Simulation summary

formula, symmetry, system, theory, remark, result
"H/Ge(001)-(2×1), H-covered everywhere but the reaction site", -, "reaction SnH4(g) → SnH3* + H* (dissociative adsorption; SnH3 goes to the Sn atom and H to the Ge atom) at the two atoms of one dimer (bare Ge and bare Sn), surface cell area 2.56 nm²", r2SCAN+rVV10, this method missed its lab check on barriers; the saddle covers only part of the step, activation barrier (from the adsorbed state) 0.20 eV; transition-state energy (relative to the separated reactants) -0.35 eV
zinc-blende GaP, F-43m, "vacancy of P, net spin 0 μB at charge +1 and 1 μB at charge 0", DD-r2SCAN, "one charge is never the lowest (negative U); from an extrapolated curve; such barriers missed their lab check, and real ones can be far lower", classical capture barrier from the configuration-coordinate curves (hole capture at charge 0) 0.47 eV
β-Si3N4(0001) with NH2 at 6.0 × 10¹⁴ cm⁻² and NH at 6.0 × 10¹⁴ cm⁻², -, "reaction N-H* + B(OEt)3 → N-B(OEt)2* + EtOH (first ligand exchange), 1.50 nm² surface cell", r2SCAN+rVV10, -, "calculated gap of the thin slab with its surface states (before the step) 3.70 eV; calculated gap of the thin slab with its surface states (at the transition state) 3.85 eV; calculated gap of the thin slab with its surface states (after the step, with any gaseous product gone) 3.75 eV"
wurtzite gallium nitride, -, "As–B defect pair (As_N–B_Ga), charge +4, C1 symmetry, local vibrational mode: the highest of 5 found about its light atoms, an asymmetric N-B-N stretch", r²SCAN, further local modes may be missing, harmonic wavenumber 1156 cm-1; harmonic wavenumber (¹⁰B in place of ¹¹B at the defect's B) 1193 cm-1; harmonic wavenumber (¹⁵N in place of ¹⁴N at an N 1.44 Å from the defect's B) 1146 cm-1
the reaction Ru(CH2CHCHCH2)(CO)3* → Ru(CH2CHCHCH)(CO)3* + H* on Ru(0001), -, -, optB88-vdW//rev-vdW-DF2, the same calculation in rev-vdW-DF2 missed its lab check; a ligand is bound by another atom than usual, activation barrier from the adsorbed reactant 0.34 eV
"thermal ALD of CuAl2 on Al/Cu-terminated θ-CuAl2(101) from Cu(dmap)2, then Al(CH3)3, then H2", -, "doses: 10 Pa for 2 s then 100 Pa for 10 s then 100 Pa for 10 s, with 5 s purges, dmap: 1-dimethylamino-2-propoxide", a mean-field microkinetic model on rev-vdW-DF2 (worse than guessing on published processes), "this model missed its lab check; the precursor already loosens a ligand as it lands; the model has no sink for the precursor's carbon, so any that stays limits growth; saturation is unsure, as dense layers rebuild the surface; no growth of CuAl2; that may be false, as this functional puts deposition too far uphill; not yet steady", net Al growth per cycle (200 °C) 0.00 atoms/nm²; net Cu growth per cycle (200 °C) 0.14 atoms/nm²
V_O–S complex near the a-SiO2/a-InGaZnO4 interface, -, "in the amorphous InGaZnO4, 1.3 Å away from interface 1", TASK, one site in one model; a metastable level in HSE06; the glass itself may hold the carrier; the passivant doesn't stay bonded at the defect; includes a wider rearrangement of the stack; an unsure charge correction; its depth differs with its charge; the same calculation in HSE06 missed its lab check, transition level above valence band of amorphous InGaZnO4 (+6/+5) 2.06 eV
reaction MoO2(acac)2* + H* → MoO2(acac)* + Hacac* on Mo(110) precovered with 4.6 H per nm², -, "1.75 nm² cell, Hacac: acetylacetone (enol), acac: acetylacetonate", harmonic transition-state theory on optB88-vdW//rev-vdW-DF2, "the same calculation in rev-vdW-DF2 missed its lab check on clean surfaces' barriers; an adsorbed state may be short-lived; the barrier may be too high, as the path starts above the reactants' lowest state; the barrier may be too low, as DFT didn't follow the whole path; a lower path may have been missed; only an estimate, as no saddle converged; may be too fast, as any rise to the separated fragments isn't counted", "log10 of the forward rate constant in s⁻¹ (200 °C, per site at unit coverages) -8.6; log10 of the forward rate constant in s⁻¹ (300 °C, per site at unit coverages) -4.6; log10 of the forward rate constant in s⁻¹ (400 °C, per site at unit coverages) -1.8"